Simulation summary

Crystal	Symmetry	Case	Functional	Volume per atom [A^3/atom]
HfMoN2	P-6m2	at 15 GPa	AM05	10.2
Pd7Ga3	C2/m	-3% biaxial strain in the (001) plane	DFT-PBE	14.8
Cl6CuK2Sb	Fm-3m	-	DFT-PBEsol	26.0
SiGe15	P3m1	-1% biaxial strain in the (0001) plane	GFN1-xTB (tight binding)	23.9